1. SrMgPt2In in I-4m2: DFT-r2SCAN bandwidth of hyperbolic dispersion 0.00 eV, interband ε_2 averaged over 800–2500 nm 25
2. YFeNi₄ in P-6m2, No. 187: DFT-r2SCAN bandwidth of hyperbolic dispersion 0.00 eV, interband ε_2 averaged over 800–2500 nm 51
3. Ca₃Pd₈Sb in R3m, No. 160: DFT-r2SCAN bandwidth of hyperbolic dispersion 0.00 eV, interband ε_2 averaged over 800–2500 nm 36
4. Fe₃Ir in Immm, No. 71: DFT-r2SCAN bandwidth of hyperbolic dispersion 0.00 eV, interband ε_2 averaged over 800–2500 nm 37
5. TiNiSi-type DyPdAl: DFT-r2SCAN bandwidth of hyperbolic dispersion 0.00 eV, interband ε_2 averaged over 800–2500 nm 36
6. Sr2PdSn6 in Amm2: DFT-r2SCAN bandwidth of hyperbolic dispersion 0.00 eV, interband ε_2 averaged over 800–2500 nm 27
7. Sr₆PtAg₅ in Cmmm, No. 65: DFT-r2SCAN bandwidth of hyperbolic dispersion 0.00 eV, interband ε_2 averaged over 800–2500 nm 4.6
8. Ca₅Pt₃ in I4/mcm, No. 140: DFT-r2SCAN bandwidth of hyperbolic dispersion 0.00 eV, interband ε_2 averaged over 800–2500 nm 28
9. La₂Ni₆Al in P-3m1, No. 164: DFT-r2SCAN bandwidth of hyperbolic dispersion 0.00 eV, interband ε_2 averaged over 800–2500 nm 40
10. Mg8RhZn2 in C2/m: DFT-r2SCAN bandwidth of hyperbolic dispersion 0.00 eV, interband ε_2 averaged over 800–2500 nm 42
11. CsPdS in C2/m: r²SCAN+rVV10 bandwidth of hyperbolic dispersion 1.80 eV, interband ε_2 averaged over 800–2500 nm 0.64
12. LaNiAl11 in C2/m: DFT-r2SCAN bandwidth of hyperbolic dispersion 0.00 eV, interband ε_2 averaged over 800–2500 nm 86